Calculated properties

We ran PBE on Ga3Al3Sb3Bi2As (Cm) (under 4.5 GPa pressure) and found that its longest distance from Al to its first shell of neighbours is 2.698 Å and its change in volume is -7.988 %. We ran PBEsol on Al4AgNiCo2 (Pmmm) (-1.5% [100] uniaxial strain) and found that its longest distance from Al to its first shell of neighbours is 3.036 Å and its mean transverse strain is 0.618 %.